Simulation summary

formula, symmetry, functional, VB1–VB2 splitting [eV]
Cu1 La1 Se2 Sn1 Te1, Cmcm, r2SCAN+rVV10, 0.00
Ac1 F7 Ge1, P2₁/m, r2SCAN, 0.00